DFT results

| crystal | space group | case | functional | remark | result |
|---|---|---|---|---|---|
| Cs<sub>2</sub>SrMgBi<sub>2</sub> | P-4m2, No. 115 | - | DFT-r2SCAN | - | calculated band gap 0.97 eV |
| MnSnO3 | R-3 | on the lattice of MgSnO3 | r²SCAN+rVV10 | - | magnetic moment per atom 1.00 μB/atom |
| MgSiPSb | I2<sub>1</sub>2<sub>1</sub>2<sub>1</sub>, No. 24 | on the lattice of MgSiPAs | LDA+SOC | - | calculated smallest direct gap 0.280 eV |
| NbW<sub>3</sub>Si<sub>8</sub> | Pmmm, No. 47 | - | DFT-HSE06 | - | formation enthalpy -0.41 eV per atom |
| Te<sub>2</sub>Se | P6<sub>3</sub>mc, No. 186 | +1% uniaxial strain along [1-100] | HSE06+D3 | - | min. optical phonon freq. at Γ (imag. as negative) 15.31 cm^-1 |
| CsLiMgO<sub>2</sub> | C2/m, No. 12 | - | r²SCAN+D4 | - | calculated band gap 4.39 eV |
| WCrSi<sub>2</sub>C<sub>4</sub> | P3m1, No. 156 | - | DFT-PBEsol | - | formation enthalpy 0.21 eV per atom |
| Ru<sub>5</sub>Ni | P-6m2, No. 187 | - | AM05 | - | formation enthalpy 0.05 eV per atom |
| TaCuGe | P4/nmm | - | r²SCAN+SOC | - | formation enthalpy -0.22 eV per atom |
| indium(III) arsenate | I-4, No. 82 | - | mBJ | doubtful | hole effective mass (harmonic mean over directions) 6.914 m_e |
| 1T-vanadium disulfide | - | +2.4% uniaxial strain along [11-20], other dimensions held | r²SCAN-L | - | electronic density of states near the Fermi level (within about 0.2 eV) 0.407 states/eV per atom; avg. Fermi velocity v<sub>F</sub> 1.384 10⁵ m/s; spin polarisation in the vicinity of the Fermi level 72.23 %; largest local spin magnetic moment μ<sub>spin</sub> 1.095 Bohr magnetons |
| HfSnPtS<sub>6</sub> | P312, No. 149 | - | r²SCAN+rVV10 | doubtful | hole effective mass (harmonic mean over directions) 1.108 m_e |
| ScPb | P2<sub>1</sub>/m, No. 11 | - | DFT-PBEsol | - | electronic density of states near the Fermi level (within about 0.4 eV) 0.645 states/eV per atom |
| HgBeZnTe<sub>3</sub> | P3m1, No. 156 | - | HSE12s | - | m<sub>e</sub>* 0.11 m_e |
| ordered Mg<sub>0.5</sub>Zn<sub>0.5</sub>S<sub>0.25</sub>Se<sub>0.75</sub> | P3m1, No. 156 | +1% uniaxial strain along [11-20] | DFT-PBEsol | - | atomic volume 23.4 Å3/atom |
| PdCuNiSn2 | P3m1 | - | HISS | - | min. optical phonon freq. at Γ (imag. as negative) 92.79 cm^-1 |